compound & space group & theory & remark & result \\
\hline
Ge3Si11 & R3m & DFT-LDA & doubtful: the gap is so narrow that the bands may be inverted & hole mass (harmonic mean over directions) 0.189 m_e \\
Cu2H2OS & No. 6 & optB88-vdW & doubtful: it relaxed to a cell whose proportions differ from the given one's by over 8% & volume 11.3 Å³/atom \\